{"compound": "(101)-oriented alpha-cristobalite SiO2 with 4.9 Q3 Si-OH surface sites per nm²", "system": "band of the rock of SiH2 bonded to I and O (mixed with the twist of SiH2 bonded to I and O; skeletal bend at SiH2 bonded to I and O; one mode per cell) at the reacting site before the step O-SiH2I* + H2O → O-SiH2(OH)* + HI (earlier: SiH2I2 binds at O-H and loses I as HI), 1.6 nm² surface cell", "method": "rev-vdW-DF2", "remark": "such values missed their lab check in r2SCAN+rVV10", "ω_harm [cm⁻¹]": 559}
{"compound": "wurtzite GaN with B on 4.17% of the cation sites", "system": "(0001) film at +2% biaxial strain, one quasi-random Ga46B2N48 cell, uniform polarization reversal through the layered hexagonal structure", "method": "r2SCAN meta-GGA", "Ps along c (ΔP/2) [μC/cm²]": 128.7}
{"compound": "(110)-oriented silicon in which every top surface atom carries one H atom", "system": "etch step (*Si)(*SiH)2SiBr + HF(g) → (*Si)(*SiH)SiBrF + *SiH2 (HF breaking the Si-Si chain bond), cell area 1.25 nm²", "method": "transition-state theory on r2SCAN+rVV10", "remark": "this method missed its lab check on barriers", "log10 of the elementary-step rate per free surface site in s⁻¹ from the gas at p = 1 Torr and T = 25 °C": -29.3, "log10 of the elementary-step rate per free surface site in s⁻¹ from the gas at p = 1 Torr and T = 250 °C": -15.5, "log10 of the elementary-step rate per free surface site in s⁻¹ from the gas at p = 1 Torr and T = 600 °C": -8.0, "log₁₀ of the surface reaction rate constant k (s⁻¹) from the adsorbed state at 25 °C": -23.9, "log₁₀ of the surface reaction rate constant k (s⁻¹) from the adsorbed state at 250 °C": -8.6}
{"compound": "4H-SiC", "system": "complex of a phosphorus-for-carbon substitution and a phosphorus-for-silicon substitution, 4H polytype, charge 0, on the C site with 4 Si at 1.88 to 1.90 Å and the Si site with 4 C at 1.88 to 1.89 Å, atom: C with 1 P at 1.81 Å and 3 Si at 1.89 to 1.90 Å, 1.8 Å from the defect", "method": "PBEsol ΔSCF on r2SCAN geometries", "remark": "such values missed their lab check", "ΔEB(C 1s) relative to the same site in the perfect lattice [eV]": 0.32, "C 1s core-level binding energy shift relative to the average over C sites in the perfect crystal [eV]": 0.29}
{"compound": "a-InGaZnO4 (cooling rate 3 K/ps)", "system": "O atom (bonded to 1 In, 1 Ga and 1 Zn; 3.67 Å from the defect) at an O vacancy holding one H (charge -1; as H on metal; the missing O was bonded to 1 In, 1 Ga and 1 Zn; nearest metals In at 1.7 Å, Ga at 1.8 Å, Zn at 2.1 Å, Zn at 2.8 Å and Ga at 3.1 Å)", "method": "HSE06 on r2SCAN geometries", "remark": "such values missed their lab check; a learned potential made the glass; metals trap two of the electrons, and in HSE06 such forms are almost never as stable as charge +1", "¹⁷O quadrupolar coupling constant C_Q [MHz]": 4.53}
{"compound": "MnP-type MoAs", "space_group": "Pnma", "system": "r2SCAN structure, axes b < a < c", "method": "r2SCAN+SOC + Boltzmann transport with a constant mean free path", "remark": "the same calculation in r2SCAN missed its lab check", "Hall carrier concentration nH at 295 K (from the magnitude of the mean RH) [×10²² cm⁻³]": 2.17, "Hall mobility at 295 K normalized to a 1 nm mean free path [cm²/(V s)]": 1.50}
{"compound": "F_i defect in amorphous In-Zn oxide, cation ratio In:Zn = 5:1", "system": "site occupied as fluoride at defect charge -1, In cations 2.21, 2.32 and 2.36 Å from F, electron chemical potential at the CBM, ½F2 reference state", "method": "HSE06 (relaxed in HSE06)", "remark": "a learned potential made the glass; not checked against measurements; one site in one model", "defect formation energy E^f[X^q] for q = -1 [eV]": -2.99}
{"compound": "reaction Ru(EtCp)(dmpd)* → Ru(EtCp)* + dmpd* on Ru(0001) precovered with 1.3 dmpd per nm²", "system": "1.59 nm² cell, dmpd: 2,4-dimethylpentadienyl", "method": "harmonic transition-state theory on RPBE//rev-vdW-DF2", "remark": "any barrier to entering the layer is left out; only an estimate, as no saddle converged; may be too fast, as any rise to the separated fragments isn't counted", "decadic logarithm of the reactive sticking coefficient at 300 °C in the absence of blocking by the layer": -31.6}